compound & symmetry & system & functional & work function Φ [eV] \\
\hline
PtAgCu$_{3}$ (11$\bar{2}$0) & R3m, rhombohedral & 4.1 Å thick layer & AM05 & 4.35 \\
RhAuPb4 & I422 & (100) surface, 13.9 Å film & PBEsol & 3.80 \\
B20 RuGe (001) & - & 4.9 Å thick layer & PBE & 4.67 \\
BaCo2As2 & I4/mmm & (101) surface, 7.4 Å film & PW91 & 3.45 \\
HfWO4 & - & (010) film, about 10 Å thick ({110} on the underlying tetragonal axes) & r²SCAN & 3.40 \\
ordered In$_{0.5}$Ga$_{0.5}$Sb (010) & Cm, monoclinic & 8.7 Å thick layer & PBEsol & 4.34 \\
Pt$_{3}$Se$_{4}$Te$_{2}$ (100) & C2/m, monoclinic & 10.1 Å thick layer & PBE & 5.28 \\
TiVSi$_{4}$ (110) & F222, orthorhombic & 8.1 Å thick layer & LDA & 4.38 \\
Mn$_{2}$ZnAl (110) & P4/mmm, tetragonal & 3.8 Å thick layer & revPBE & 3.98 \\
B20 PtAl & P213 & (001) surface, 7.3 Å film & PBEsol & 4.61 \\
HfPtSi (010) & Pnma, orthorhombic & 3.9 Å thick layer & PBEsol & 4.52 \\
PtGe$_{2}$ (platinum digermanide) & Pnnm, orthorhombic & (010) face, 9.3 Å thick layer & PBEsol & 4.73 \\